ε-InSe [P-6m2], sheet, 1 layer by PBE+D3(BJ) -> ⟨d$_{NN}$⟩ 2.661 Å, thickness between the outermost atoms 5.390 Å, lattice parameter a 4.025 Å
Ta, (111) film, about 10 Å thick, with Au for the outermost Ta by PBE -> ⟨d$_{NN}$⟩ 2.746 Å, thickness between the outermost atoms 8.145 Å, nearest-neighbor distance between a substituted site and the rest of the film 2.663 Å